Calculated properties

r2SCAN+U gives a (100) slab of NiMnO2F2 in P2/c (outermost layer half a layer of F, subsurface half a layer of Ni, half a layer of F and O) an on-site magnetic moment μ of the outermost Ni atoms of 1.69 μ_B and an on-site magnetic moment μ of the outermost Mn atoms of 2.46 μ_B.
r2SCAN with HSE06 band edges predicts that a Mg_{Li} center in Li2SrGeS4 in I-42m (in the growth limit that most favours this defect) (remark: further charges may be stable) has a formation energy E_f of the defect with charge +1 for a Fermi level at the top of the valence band of -1.24 eV and a formation energy E_f of the defect with charge -1 for a Fermi level at the top of the valence band of 5.00 eV.
DD-RSH-CAM gives a Zr_{La} center in orthorhombic LaScO3 a (+/0) CTL above the VBM of 5.72 eV, a (+/0) CTL below the CBM of 1.50 eV, a (0/−) CTL above the VBM of 6.60 eV and a (0/−) CTL below the CBM of 0.62 eV.
DFT-r2SCAN predicts that a (10-10) slab of TlMnAs3S6 in P31c (outermost layer half a layer of S, subsurface S, As, Tl, As, S, 2 S, As, S, 2 Mn, S, As, 2 S, S, As, Tl, As, S, 2 S and S) has an on-site magnetic moment μ of the outermost Mn atoms of 4.33 μ_B.
DFT-HSE06 gives the (0001) surface of K2SrCr2O8 in R-3m (ending in K over 3 O, from the bulk band edges) a CBM depth below vacuum of 1.73 eV.
DFT-HSE06 predicts that Sb on Sn's site in rutile SnO2 in P42/mnm has a (+/0) CTL below the CBM of 0.03 eV. When SnO2 (rutile, P42/mnm) is measured, the defect level below the conduction band is 0.034 eV (for Sb, donor, donor density 9.2e15 cm-3).
DFT-HSE06 gives a random alloy of Sr2V0.875Sn0.125O4 in I4/mmm a theoretical energy band gap of 2.50 eV.
DFT-r2SCAN predicts that a (100) slab of Ta2FeB2 in P4/mbm (outermost layer Fe, subsurface B) has a work function Φ of 4.34 eV.
DFT-r2SCAN gives a (102) slab of CeNiGa6 in P4/mmm (outermost layer Ga, subsurface 2 Ga) a work function Φ of 4.36 eV.
r2SCAN with HSE06 band edges gives a V_{Zn} center in trirutile ZnSb2O6 (remark: further charges may be stable) a no-phonon line energy for electron trapping by the defect in charge state -1 of 1.52 eV, a Franck–Condon shift for electron capture at charge -1 of 1.08 eV, an average phonon energy ⟨ħω⟩ for electron trapping at a defect of charge -1 of 54 meV, a HR factor S, lower limit (e⁻ capture, charge state -1) of 19.9 and a classical electron capture barrier for charge state -1 of 0.05 eV.
DFT-r2SCAN predicts that a (001) slab of Pr3NbO7 in Cmcm (outermost layer Pr2O3, subsurface 2 O, from the bulk band edges) (remark: 4f levels left out) has a CBM depth below vacuum of 1.24 eV.
DFT-r2SCAN gives the (V_{As} + Se_{As}) complex in zincblende GaAs in F-43m (remark: the host may rearrange around Se_As–v_As(0); Se_As–v_As can rearrange into a lower defect) a metastable (+/0) CTL above the VBM of 0.19 eV and a metastable (0/−) CTL above the VBM of 1.04 eV.
DFT-r2SCAN predicts that a (001) slab of La3Mn4Sn4 in Immm (outermost layer half a layer of LaSn2, subsurface La) has a direction-averaged surface stress (tensile positive) of 0.9 N/m.
DFT-HSE06 gives interstitial zirconium diffusion in 4H-SiC (neutral charge state, unpaired electrons: 2) (remark: If the spin changes on the way, to 0 unpaired electrons, the barrier in r2SCAN could be as low as 1.45 eV; If the spin changes on the way, to 0 unpaired electrons, the barrier in HSE06 could be as low as 1.50 eV) a migration barrier within the (0 0 1) plane of 1.97 eV.
DFT-r2SCAN predicts that a (011) slab of BaYCuS3 in Cmcm (outermost layer Cu, subsurface S, from the bulk band edges) has an ionization potential of 5.32 eV.
r2SCAN with HSE06 band edges gives a v_{Ba} center in BaAg2MgV2O8 in P-3 (chemical potentials set by the host's decomposition products) (remark: further charges may be stable) a formation energy E_f of the defect with charge -1 for a Fermi level at the top of the valence band of 3.20 eV and a formation energy E_f of the defect with charge -2 for a Fermi level at the top of the valence band of 4.33 eV.